Calculated properties

## gallium mononitride (GaN) (P63mc), primary knock-on nitrogen atom, wurtzite structure, bonded to 4 Ga, 192-atom cell at 0 K, kicked about 3° off the line of one of its bonds, away from that neighbour, 68° from pointing at a bonded neighbour, 107° from the c axis, on a line that passes 1.4 Å from the N atom 4.3 Å ahead, one trajectory after a recoil of 17.2 eV
PBEsol on r2SCAN geometries results
remark: not checked against measurements
excess potential energy ΔE_pot over the pristine lattice at the trajectory's highest-energy snapshot: 12.95 eV

## interstitial H in amorphous In2O3 (in cells of 150 atoms)
HISS results
remark: a learned potential made the glass; not checked against measurements; some of its traps are shallow in r2SCAN, and may ionise in a larger cell
standard deviation among samples of the (+1/-1) adiabatic transition level, each charge's most stable site: 0.27 eV